Ag2HfIn in Fm-3m, (331) slab | DFT (r2SCAN) | work function 4.50 eV
LiY2AlO in P4/mmm, (211) slab | DFT (r2SCAN) | work function 2.99 eV
LaBi (lanthanum monobismuthide) in Fm-3m, (100) slab | DFT (r2SCAN) | work function 3.77 eV
Li4MgPd6Ag4Si16 in F-43m, (110) slab | DFT (r2SCAN) | work function 4.38 eV
Sc2TlP in R-3m, (10-14) surface | DFT (r2SCAN) | work function 3.71 eV
Fe5Co6Al in I4/mmm, (100) slab | DFT (r2SCAN) | work function 4.88 eV
BaZnSn3 in I4mm, (100) slab | DFT (r2SCAN) | work function 3.67 eV
LiMgIn in Cmcm, (131) surface | DFT (r2SCAN) | work function 3.87 eV
Fe5B2 in C2/c, (111) slab | DFT (r2SCAN) | work function 4.01 eV
NiZnAl4 in I41/amd, (111) slab, no spin | DFT (r2SCAN) | work function 4.44 eV
Ta3Si in P42/n, (101) surface | DFT (r2SCAN) | work function 4.30 eV
MgTi3Co4 in R-3m, (0001) slab | DFT (r2SCAN) | work function 3.77 eV
TiNb4Mo3 in Pmmm, (112) surface | DFT (r2SCAN) | work function 4.53 eV
TiW2Re in Immm, (015) slab | DFT (r2SCAN) | work function 4.11 eV
MnCo2Ga3 in P4/mmm, (103) slab | DFT (r2SCAN) | work function 4.65 eV
Ag2Te3 in Fdd2, (130) slab | r2SCAN+rVV10 | work function 4.87 eV
CePtSi2 in Cmcm, (150) slab | DFT (r2SCAN) | work function 3.92 eV
NaSc2S3 in P-3m1, (10-11) slab | DFT (r2SCAN) | work function 2.96 eV
HfZr4N in C2/c, (110) slab | DFT (r2SCAN) | work function 3.39 eV
Ag6Zn7 in R-3m, (01-12) slab | DFT (r2SCAN) | work function 4.44 eV
LaYAl4 in F-43m, (110) surface | DFT (r2SCAN) | work function 3.79 eV
LaZnAl3 in I4mm, (110) surface | DFT (r2SCAN) | work function 3.78 eV
cubic Laves phase CaPd2, (111) slab | DFT (r2SCAN) | work function 2.82 eV
V2B in I4/m, (112) surface | DFT (r2SCAN) | work function 3.31 eV
Fe3Ir8 in C2/m, (112) slab | DFT (r2SCAN) | work function 5.02 eV
Fe3Al2Si4 in Cmcm, (114) slab, no spin | DFT (r2SCAN) | work function 4.71 eV
Sc3IrAl3Ge2 in P-62m, (10-10) slab | DFT (r2SCAN) | work function 3.48 eV
CsCl-type MgPd in Pm-3m, (221) surface | DFT (r2SCAN) | work function 3.96 eV
Sc3PbB in Pm-3m, (110) slab | DFT (r2SCAN) | work function 2.48 eV
PaRhAl5 in P4/mmm, (113) slab | DFT (r2SCAN) | work function 3.92 eV
Ti5Ga3B in P63/mcm, (10-12) slab | DFT (r2SCAN) | work function 4.17 eV
La2IrCu in P21/m, (101) slab | DFT (r2SCAN) | work function 2.57 eV